DFT results

Within r²SCAN, the substitutional-interstitial Mn-H pair (Mn on the Co site) in Co [#225] (3.05 Å pair in a 108-site cell, 3 host atoms common to both first shells, H–Co coordination number 6) (remark: not checked against measurements; r2SCAN overstates cobalt's moment) is found to have a binding energy of the complex (positive if association is favoured) of 0.010 eV.
A Ga atom (bonded to 5 O; 3.35 Å from the defect) at an O vacancy holding one H (charge -1; as H on metal; the missing O was bonded to 3 Ga; nearest metals Ga at 1.8 Å, Ga at 1.8 Å, Ga at 2.5 Å, Ga at 3.4 Å and Ga at 3.7 Å) in amorphous Ga-Zn oxide (Ga:Zn = 5:1) was studied in HSE06 on r2SCAN geometries (remark: such values missed their lab check; a learned potential made the glass; metals trap two of the electrons), where its NQCC C_Q for Ga-71 equals 21.1 MHz.
Within B3LYP-D4/C-PCM, the aqueous cleavage of the Si-O bond of Si(C(CH3)3)(OH)2-OSiH3 (a cluster model of a low-k film or a silane's monolayer) by acid hydrolysis with H3O⁺ (3 extra explicit H2O, [etchant] = 1 M, associative pathway) (remark: this method missed its lab check; probably too high, as the hydronium must stay beside the bond) is found to have a ΔG at 25 °C from the lower to the upper of the two points defining the ωB97M-V barrier of 116.3 kJ mol⁻¹.
Within PBEsol, the band of the symmetric Hf-Cl stretch of Cl bonded to Hf (mixed with the Zn-S stretch of SH bonded to Hf and Zn; one mode per cell) at the reacting site after the step S-H* + HfCl4 → S-HfCl3* + HCl on zinc-blende ZnS(110), with one H2S for each top Zn, a third of them split into SH and H (1.2 nm² cell) (remark: the product may have lower forms) is found to have an average bond length for the stretching mode of 2.348 angstrom.